| Formula | Space group | Functional | Result |
|---|---|---|---|
| WRuP | Pnma | r2SCAN | rms electron velocity at the Fermi level 2.81 10⁵ m/s |
| Y2Pd6B | P4/mmm | r2SCAN | rms electron velocity at the Fermi level 3.79 10⁵ m/s; ωp,mid/ωp,min 1.9 |
| Mn3Pt | P-4m2 | r2SCAN | rms electron velocity at the Fermi level 3.69 10⁵ m/s; ωp↑² − ωp↓² (↑ majority spin, ↓ minority spin) 0.0 eV² |
| Ti6Ru5Cu4 | I4/mmm | r2SCAN | rms electron velocity at the Fermi level 4.10 10⁵ m/s; ωp,mid/ωp,min 2.3 |
| Lu3Ru2Ge3 | Cmcm | r2SCAN | rms electron velocity at the Fermi level 3.40 10⁵ m/s |
| TiNbMo2 | Fm-3m | r2SCAN | rms electron velocity at the Fermi level 5.67 10⁵ m/s |
| HfNiSi | Pnma | r2SCAN | rms electron velocity at the Fermi level 2.59 10⁵ m/s |
| ZrNi4P2 | P4_2/mnm | r2SCAN | rms electron velocity at the Fermi level 2.45 10⁵ m/s |
| hexagonal Fe3Sn | - | r2SCAN | rms electron velocity at the Fermi level 5.16 10⁵ m/s; ωp↑² − ωp↓² (↑ majority spin, ↓ minority spin) 20.1 eV² |
| Lu5Ge3 | P6_3/mcm | r2SCAN | rms electron velocity at the Fermi level 2.82 10⁵ m/s |
| Na5Sn2 | R-3m | r2SCAN | rms electron velocity at the Fermi level 5.77 10⁵ m/s; ωp,mid/ωp,min 1.3 |
| gamma′-Fe4N | Pm-3m | r2SCAN | rms electron velocity at the Fermi level 3.08 10⁵ m/s; ωp↑² − ωp↓² (↑ majority spin, ↓ minority spin) 2.9 eV² |
| Pt2MnAl | Fm-3m | r2SCAN | rms electron velocity at the Fermi level 7.09 10⁵ m/s |
| CsRuPt3P2 | Amm2 | r2SCAN | rms electron velocity at the Fermi level 2.78 10⁵ m/s; ωp,mid/ωp,min 4.4 |
| Nb5Pd4P4 | I4/m | r2SCAN | rms electron velocity at the Fermi level 3.07 10⁵ m/s |
| TaPt3 | Pmmn | r2SCAN | rms electron velocity at the Fermi level 4.18 10⁵ m/s |